First-principles data

CCSD(T)//ωB97X-D3(BJ) gives the gas-phase dissociation Hf(NMe2)(OEt) → Hf(OEt) + NMe2 (remark: not checked against measurements) a bond strength (BDE, 0 K) of 3.97 eV.
CCSD(T)//ωB97X-D3(BJ) gives the dissociation of gaseous GeF$_4$(NH$_3$) into GeF$_4$ and NH$_3$ (remark: not checked against measurements) a bond strength (BDE, 0 K) of 0.67 eV.
ωB97M-V//ωB97X-D3(BJ) predicts that the gas-phase dissociation PMe2(SiMe3) → PMe(SiMe3) + CH3 (remark: not checked against measurements) has a bond strength (BDE, 0 K) of 3.09 eV.
ωB97M-V//ωB97X-D3(BJ) predicts that the gas-phase dissociation Nb(O)HEt2 → NbHEt2 + O (remark: not checked against measurements) has a bond strength (BDE, 0 K) of 7.64 eV.